transition-state theory on rev-vdW-DF2//r2SCAN+rVV10 run on monoclinic HfO2(001) after amination to coverages of 3.8 nm⁻² bridging NH2 and 3.8 nm⁻² bridging OH, HfCl4 adsorbed, 1.06 nm² cell, gas at 10 Pa (remark: not checked against measurements; the slab has a lower form) finished: log10 of the equilibrium fractional coverage of the molecular (non-dissociated) precursor state at 250 °C, ignoring its reactions = 0.0
transition-state theory on r2SCAN+rVV10 run on TiN(100) (clean surface), bis(ethylcyclopentadienyl)ruthenium adsorbed on a full inhibitor layer of acetone (bound by acetone → C3H5O* + ½ H2; 3.4 per nm²), less one molecule per cell,, 1.78 nm² cell, gas at 10 Pa (remark: not checked against measurements; with estimated vibrations) finished: log10 of the equilibrium fractional coverage of the molecular (non-dissociated) precursor state at 250 °C, ignoring its reactions = -3.8
transition-state theory on r2SCAN+rVV10 run on amorphous SiO2 surface bearing 4.1 OH groups per nm², reaction C10H23OSi* + H* → C10H24OSi at a full inhibitor layer of (dimethylamino)dimethyl(octyl)silane (bound by SiMe2(nOct)(NMe2) + H* → SiC10H23* + C2H7N; 2.8 per nm²), 1.45 nm² cell (remark: this method missed its lab check on layers' densities and losses; one patch of a glass that a learned potential made; the slab has a lower form; with estimated vibrations) finished: Arrhenius desorption energy E_des of the gaseous product, T = 250 °C = 1.04 eV, log10(A_des / s⁻¹) for the gaseous product at 250 °C = 19.5, log10(k_des/s⁻¹) of the gaseous product at 250 °C = 9.4
optB88-vdW//r2SCAN+rVV10 run on bare tungsten(110), full inhibitor layer of butanethiol (bound by BuSH → C4H9S* + ½ H2), 1.48 nm² cell, 6.1 molecules per nm² (remark: r2SCAN+rVV10 missed its lab check on layers' densities and losses) finished: average reaction energy per molecule = -2.44 eV